Computed values

| Compound | Symmetry | Case | Method | Remark | Highest phonon wavenumber at q = 0 (without LO–TO splitting) [cm⁻¹] |
|---|---|---|---|---|---|
| SrP | P-6m2 | - | GGA-PBEsol | without LO-TO splitting | 316 |
| AgMnO₂ | C2/m | (100) in-plane biaxial strain of +2% | GGA-PBEsol | not the ground state; without LO-TO splitting | 557 |
| Sc2Si4O11 | P-1 | on the lattice of Al2Si4O11 | HSE06+D3(BJ) | without LO-TO splitting | 1136 |
| Cd₂Sn₂PAs₃ | C2 | - | r²SCAN | without LO-TO splitting | 320 |
| CsNbOBrCl₃ | P1 | lattice fixed to that of CsVOBrCl₃ | GGA-PBEsol | without LO-TO splitting | 946 |
| Li₄HF₃ | Pm-3m | under +1.5% shear between [110] and [001] | r2SCAN+D4 | without LO-TO splitting | 991 |
| Ta₃In | P4/mmm | (100) in-plane biaxial strain of -2.4% | HISS+SOC | without LO-TO splitting | 197 |
| TaTiSi | I4/mmm | - | r²SCAN | without LO-TO splitting | 414 |
| AgGeP | R3m | on the lattice of AuGeP | r²SCAN | without LO-TO splitting | 446 |
| BaSrSn2S4 | P2/m | - | PET-OMat-S (machine-learned potential) | without LO-TO splitting | 233 |
| LiCuAl₂Se₄ | I-4 | - | PET-MAD-S 1.6 (machine-learned potential) | without LO-TO splitting | 379 |
| InGa₃AlN₅ | R3m | - | PET-OMAD-S (machine-learned potential) | without LO-TO splitting | 757 |